First-principles data

When YPt$_{2}$Ga$_{2}$ (I4/mmm, tetragonal) is calculated with optB88-vdW, the average DOS within approximately ±0.2 eV of the Fermi level is 0.538 states/eV per atom.

When La$_{2}$Au$_{2}$SnAs (P$\bar{6}$m2, hexagonal) is calculated with PBEsol, the average DOS within approximately ±0.2 eV of the Fermi level is 0.749 states/eV per atom.

We ran PBE on D019 Mg$_{3}$Sn and found that its average DOS within approximately ±0.2 eV of the Fermi level is 0.454 states/eV per atom.

When Cu (Im$\bar{3}$m, cubic) is calculated with PBE+D3, the average DOS within approximately ±0.2 eV of the Fermi level is 0.304 states/eV per atom, the average Fermi velocity is 10.88 10⁵ m/s and the ΔE vs. FCC is 48.88 meV atom⁻¹.

We ran PBE on FeMn (P4/mmm, tetragonal) (remark: doubtful) and found that its average DOS within approximately ±0.2 eV of the Fermi level is 1.433 states/eV per atom and its average Fermi velocity is 3.270 10⁵ m/s.

We ran vdW-DF-cx on Sn3Si (P-6m2) and found that its average DOS within approximately ±0.2 eV of the Fermi level is 0.146 states/eV per atom.

We ran LDA on ScGe2GaTe5 (P3m1) (+1% biaxial strain in the (0001) plane) and found that its average DOS within approximately ±0.2 eV of the Fermi level is 0.414 states/eV per atom.

When NbAg (Cmmm) is calculated with PBEsol, the average DOS within approximately ±0.2 eV of the Fermi level is 0.752 states/eV per atom, the average Fermi velocity is 5.454 10⁵ m/s, the Hill shear modulus is 45.73 GPa and the E$_{VRH}$ is 125.0 GPa.

When NbWMo (P3m1, trigonal) (biaxially strained by -3% in the (0001) plane) is calculated with PBEsol (remark: doubtful: the average over energy may be far from the value at the Fermi level itself, and can even change the other way), the average DOS within approximately ±0.2 eV of the Fermi level is 0.481 states/eV per atom.

We ran PBEsol on FeCo5 (Cm) (+5.4% shear strain between [001] and [010]) and found that its average DOS within approximately ±0.2 eV of the Fermi level is 0.950 states/eV per atom, its electron spin polarization in an energy window around E$_{F}$ is -53.48 %, its largest local spin magnetic moment μ$_{spin}$ is 2.411 Bohr magnetons, its elastic strain energy is 8.084 meV atom⁻¹ and its shear stress is 4.454 GPa.

When face-centered cubic Ru is calculated with PBE, the average DOS within approximately ±0.2 eV of the Fermi level is 1.114 states/eV per atom, the average Fermi velocity is 6.648 10⁵ m/s, the Hill shear modulus is 182.6 GPa, the E$_{VRH}$ is 457.5 GPa, the elastic constant C$_{11}$ is 469.1 GPa and the elastic constant C$_{12}$ is 227.3 GPa. Measurements on Ru (P63/mmc) find a Young's modulus of 414 GPa (static). Measurements on Ru (hcp, P63/mmc) find a shear modulus of 171 GPa (298 K, approximate).

When ordered W$_{0.5}$Mo$_{0.5}$N (P$\bar{3}$m1, trigonal) (uniaxial strain ∥ [0001]: -0.5%) is calculated with optB88-vdW, the average DOS within approximately ±0.2 eV of the Fermi level is 0.460 states/eV per atom, the average Fermi velocity is 7.040 10⁵ m/s, the elastic strain energy is 0.536 meV atom⁻¹ and the uniaxial stress σ (positive in tension) is -3.100 GPa.

When Hf2TiVN4 (P4mm) (-3.6% uniaxial strain along [100]) is calculated with r2SCAN, the average DOS within approximately ±0.2 eV of the Fermi level is 0.483 states/eV per atom and the uniaxial stress σ (positive in tension) is -16.64 GPa.

When MoSi2-type TaNi$_{2}$ is calculated with PBE, the average DOS within approximately ±0.2 eV of the Fermi level is 0.444 states/eV per atom, the average Fermi velocity is 4.139 10⁵ m/s, the Drude ħω_p (rms average over x, y and z) is 4.129 eV, the bare in-plane plasma frequency ω$_{p}$,ab is 4.268 eV, the c-axis Drude plasma frequency is 3.836 eV and the directionally averaged resistivity–mean free path product is 13.40 10⁻¹⁶ Ω m².

We ran r2SCAN on W$_{2}$CoB$_{2}$ (Immm, orthorhombic) and found that its average DOS within approximately ±0.2 eV of the Fermi level is 0.464 states/eV per atom.

When CoPt$_{2}$RuSi$_{4}$ (Pm, monoclinic) (under an applied pressure of 6 GPa) is calculated with r2SCAN, the average DOS within approximately ±0.2 eV of the Fermi level is 0.184 states/eV per atom, the electron spin polarization in an energy window around E$_{F}$ is 23.94 % and the largest local spin magnetic moment μ$_{spin}$ is 0.235 Bohr magnetons.

When CoIr$_{2}$NiSi$_{4}$ (Pm, monoclinic) (under an applied pressure of 12 GPa) is calculated with PBEsol, the average DOS within approximately ±0.2 eV of the Fermi level is 0.398 states/eV per atom.

We ran PBEsol on La$_{2}$CrO$_{4}$ (I4/mmm, tetragonal) and found that its average DOS within approximately ±0.2 eV of the Fermi level is 0.340 states/eV per atom, its electron spin polarization in an energy window around E$_{F}$ is -63.59 % and its largest local spin magnetic moment μ$_{spin}$ is 2.075 Bohr magnetons.

When InGa$_{2}$BSb$_{4}$ (P3m1, trigonal) is calculated with r2SCAN (remark: doubtful), the average DOS within approximately ±0.2 eV of the Fermi level is 0.075 states/eV per atom.

We ran WC on RuNi (P4/mmm, tetragonal) (uniaxial strain ∥ [100]: +1.5%) and found that its average DOS within approximately ±0.2 eV of the Fermi level is 1.344 states/eV per atom and its average Fermi velocity is 3.808 10⁵ m/s.

We ran PBEsol on Zn$_{3}$AuCo (P3m1) and found that its average DOS within approximately ±0.2 eV of the Fermi level is 0.614 states/eV per atom.

We ran PBEsol on Mo$_{4}$Re (C2/m, monoclinic) (biaxially strained by -0.5% in the (001) plane) and found that its average DOS within approximately ±0.2 eV of the Fermi level is 0.816 states/eV per atom and its mean in-plane normal stress in the tension-positive convention is -2.339 GPa.

When TaNbRu$_{5}$Co (Pmm2, orthorhombic) is calculated with AM05, the average DOS within approximately ±0.2 eV of the Fermi level is 1.100 states/eV per atom and the largest local spin magnetic moment μ$_{spin}$ is 0.000 Bohr magnetons.

We ran PBE on HfV$_{2}$O$_{6}$ (C222, orthorhombic) (non-spin-polarized) and found that its average DOS within approximately ±0.2 eV of the Fermi level is 0.697 states/eV per atom and its energy relative to the ferromagnetically initialized configuration is 116.8 meV per V atom.